Simulation summary

PtSi$_{2}$C$_{2}$Sn (Imm2) (+1% uniaxial strain along [100]) was studied in PET-OMat-S (machine-learned potential), where its cell volume per atom equals 14.5 Å^3/atom. GaInTe$_{2}$ (I222) (-4.5% biaxial strain in the (001) plane) was studied in PBE, where its energy difference ΔE with respect to the unstrained lattice equals 20.23 meV atom⁻¹ and its mean in-plane stress σ$_{∥}$ (positive = tensile) equals -2.404 GPa. Zr$_{2}$Hf$_{4}$C$_{3}$N$_{3}$ (Cm) (-1.2% biaxial strain in the (010) plane) was studied in MACE-MPA-0 (machine-learned potential), where its energy difference ΔE with respect to the unstrained lattice equals 6.294 meV atom⁻¹ and its mean in-plane stress σ$_{∥}$ (positive = tensile) equals -6.974 GPa. Within PBE+D3(BJ), MoW$_{3}$S$_{4}$Se$_{4}$ (Cm) is found to have a cell volume per atom of 18.7 Å^3/atom. KSr2AsI2 (P-6m2) was studied in PET-MAD-S 1.6 (machine-learned potential), where its elastic constant C$_{44}$ equals 13.44 GPa, its Poisson's ratio ν$_{H}$ in the Hill approximation equals 0.287, its longitudinal sound speed in the polycrystalline material equals 3.099 km s⁻¹, its polycrystalline shear wave velocity equals 1.694 km s⁻¹ and its Θ$_{D}$ (elastic) equals 167.2 K. Within WC, MoK$_{2}$Cl$_{6}$ (Fm$\bar{3}$m) is found to have a magnetic moment per atom of 0.22 Bohr magnetons per atom. Within PBE0@PBE, Ge$_{3}$N$_{4}$ (I$\bar{4}$3d) (-0.75% biaxial strain in the (111) plane) is found to have a calculated minimum direct band gap of 4.213 eV. Within PBE, Ga$_{3}$Ge$_{2}$ (P4/mbm) (on the lattice of Hf3Ge2) (remark: doubtful) is found to have an average DOS within approximately ±0.2 eV of the Fermi level of 0.486 states/eV per atom. cubic perovskite ZnKF$_{3}$ (Pm$\bar{3}$m) (-2.4% uniaxial strain along [001], other dimensions held) was studied in r²SCAN, where its calculated E$_{g}$ equals 4.63 eV. In$_{2}$GaBN$_{4}$ (Cm) (at 6 GPa) was studied in PBE, where its hole effective mass (harmonic mean over directions) equals 0.219 m_e. HfZr3O8 (Amm2) was studied in PBEsol, where its electron effective mass equals 0.79 m_e. Within PET-MAD-S 1.6 (machine-learned potential), ZnHgSeTe (R3m) is found to have a Voigt–Reuss–Hill shear modulus of 18.96 GPa, a polycrystalline Young's modulus (Hill) of 50.10 GPa, an elastic constant C$_{11}$ of 75.58 GPa, an elastic constant C$_{12}$ of 32.87 GPa, an elastic constant C$_{13}$ of 29.04 GPa and an elastic constant C$_{33}$ of 88.43 GPa.